DFT results

Neutral Va(Hf) (site 1 of 2) in ordered Mg0.5Zn0.5HfO3 in R3 (40-atom cell) was studied in PBE, where its mean radial shift ⟨Δr⟩ of the defect's first neighbours (negative if inward) equals 0.238 Å and its maximum host-atom displacement equals 0.387 Å.
Neutral Va(In) (site 1 of 4) in ordered InTe0.25Se0.5S0.25 in P3m1 (32-atom cell) was studied in PBE+D3(BJ), where its mean radial shift ⟨Δr⟩ of the defect's first neighbours (negative if inward) equals 0.120 Å and its maximum host-atom displacement equals 0.851 Å.
Neutral Co(Si) (10-fold site) in CoNiSi4 in R-3m (24-atom cell) was studied in PBEsol, where its mean radial shift ⟨Δr⟩ of the defect's first neighbours (negative if inward) equals -0.011 Å and its maximum host-atom displacement equals 0.042 Å.
Neutral Va(O) (site 1 of 6) in ZnSiO3 (zinc metasilicate) in Cm (40-atom cell) was studied in PBE (remark: doubtful: the cells may differ in a second way, such as a distortion that only some of them made, so their differences needn't come from the stated change), where its mean radial shift ⟨Δr⟩ of the defect's first neighbours (negative if inward) equals -0.118 Å and its maximum host-atom displacement equals 0.578 Å.
Within PBEsol, neutral Va(Cu) in Na3CuO2 in Ibam (24-atom cell) is found to have a mean radial shift ⟨Δr⟩ of the defect's first neighbours (negative if inward) of 0.426 Å and a maximum host-atom displacement of 0.426 Å.
Neutral Va(Ti) (site 1 of 3) in Ti3MoSi4 in Pmmm (under -1.5% of biaxial strain in the (010) plane (on the ordered crystal's own axes), 32-atom cell) was studied in PBEsol, where its mean radial shift ⟨Δr⟩ of the defect's first neighbours (negative if inward) equals -0.051 Å and its maximum host-atom displacement equals 0.151 Å.
Within r2SCAN, neutral Sn(Na) in NaSnP in P6_3mc (24-atom cell) is found to have a mean radial shift ⟨Δr⟩ of the defect's first neighbours (negative if inward) of -0.079 Å and a maximum host-atom displacement of 0.082 Å.
Neutral N(C) in Nb2WCN2 in P3m1 (24-atom cell) was studied in PBEsol, where its mean radial shift ⟨Δr⟩ of the defect's first neighbours (negative if inward) equals 0.002 Å and its maximum host-atom displacement equals 0.010 Å.
Neutral Va(O) (site 2 of 5) in Pb2TiSnO6 in Amm2 (30-atom cell) was studied in PBEsol, where its mean radial shift ⟨Δr⟩ of the defect's first neighbours (negative if inward) equals -0.236 Å and its maximum host-atom displacement equals 0.642 Å.
A neutral Cs vacancy (site 2 of 3) in Cs5Cl3Br2 in Cmmm (30-atom cell) was studied in PBEsol, where its mean radial shift ⟨Δr⟩ of the defect's first neighbours (negative if inward) equals 0.108 Å and its maximum host-atom displacement equals 0.276 Å.
Neutral Va(Mn) in rock-salt manganous oxide (32-atom cell) was studied in PBEsol (remark: not the ground state), where its mean radial shift ⟨Δr⟩ of the defect's first neighbours (negative if inward) equals 0.172 Å and its maximum host-atom displacement equals 0.172 Å.
Within PBEsol, neutral Se(Pb) (site 3 of 3) in ordered PbS0.25Se0.75 in Pmmm (32-atom cell) is found to have a mean radial shift ⟨Δr⟩ of the defect's first neighbours (negative if inward) of -0.069 Å and a maximum host-atom displacement of 0.071 Å.
Within r²SCAN+D3(BJ), neutral Va(W) in NbWS2Se2 in P-6m2 (24-atom cell) is found to have a mean radial shift ⟨Δr⟩ of the defect's first neighbours (negative if inward) of 0.020 Å and a maximum host-atom displacement of 0.095 Å.
Within r2SCAN, a neutral In vacancy (site 5 of 5) in In5AlAs6 in P3m1 (36-atom cell) is found to have a mean radial shift ⟨Δr⟩ of the defect's first neighbours (negative if inward) of -0.319 Å and a maximum host-atom displacement of 0.369 Å.
A neutral Si-on-Ge antisite (next to 4 O) in GeSiO2S2 in C2 (24-atom cell) was studied in PBEsol, where its mean radial shift ⟨Δr⟩ of the defect's first neighbours (negative if inward) equals -0.126 Å and its maximum host-atom displacement equals 0.222 Å.
Neutral Va(Li) in rhombohedral lithium metaniobate in R3c (40-atom cell) was studied in r2SCAN, where its mean radial shift ⟨Δr⟩ of the defect's first neighbours (negative if inward) equals 0.111 Å and its maximum host-atom displacement equals 0.142 Å.
Within r²SCAN+D3(BJ), neutral Va(Se) (next to 3 Pt) in ZrPtS2Se2 in P3m1 (24-atom cell) is found to have a mean radial shift ⟨Δr⟩ of the defect's first neighbours (negative if inward) of 0.015 Å and a maximum host-atom displacement of 0.048 Å.
Within r2SCAN, neutral Va(In) (site 1 of 2) in In2GaSb3 in P3m1 (24-atom cell) is found to have a mean radial shift ⟨Δr⟩ of the defect's first neighbours (negative if inward) of -0.337 Å and a maximum host-atom displacement of 0.396 Å.
Neutral Va(Ir) in WIrO6 in P4/mmm (32-atom cell) was studied in PBE, where its mean radial shift ⟨Δr⟩ of the defect's first neighbours (negative if inward) equals 0.070 Å and its maximum host-atom displacement equals 0.101 Å.
A neutral Se vacancy (next to 3 Mo) in NbMoS2Se2 in P3m1 (24-atom cell) was studied in r²SCAN+D3(BJ), where its mean radial shift ⟨Δr⟩ of the defect's first neighbours (negative if inward) equals -0.024 Å and its maximum host-atom displacement equals 0.065 Å.
Within PBE, neutral Al(Co) in B2 cobalt monoaluminide (32-atom cell) is found to have a mean radial shift ⟨Δr⟩ of the defect's first neighbours (negative if inward) of 0.088 Å and a maximum host-atom displacement of 0.088 Å.
Neutral Va(Zr) (next to 6 N) in HfZr4CN4 in C2/m (30-atom cell) was studied in LDA, where its mean radial shift ⟨Δr⟩ of the defect's first neighbours (negative if inward) equals 0.093 Å and its maximum host-atom displacement equals 0.108 Å.
Neutral Va(Mo) (next to 6 Se) in ordered MoS0.5Se1.5 in P3m1 (under -1% of biaxial strain in the (0001) plane, 24-atom cell) was studied in PBE+D3(BJ), where its mean radial shift ⟨Δr⟩ of the defect's first neighbours (negative if inward) equals -0.090 Å and its maximum host-atom displacement equals 0.098 Å.
Within r2SCAN, neutral S(Se) (site 1 of 5) in Cd3Hg3SSe5 in P3m1 (36-atom cell) is found to have a mean radial shift ⟨Δr⟩ of the defect's first neighbours (negative if inward) of -0.088 Å and a maximum host-atom displacement of 0.110 Å.